DFT results

When Ni_V in alpha-vanadium pentoxide (Pmmn) (substituted fraction x = 1/8) is calculated with N12 (remark: doubtful), the computed largest spacing between adjacent energy levels near the Fermi level is 0.577 eV. When undoped V2O5 (Pmmn) is measured, the band gap is 2.2 eV.